DFT results

Pd-Pt-Cu compound PdPt₉Cu₂ (P4/mmm, tetragonal)
functional: DFT-r2SCAN
calculated fundamental gap including spin–orbit effects: 0.00 eV

Sr3Co2CmO8 (Cm)
functional: r2SCAN+U
calculated fundamental gap including spin–orbit effects: 0.00 eV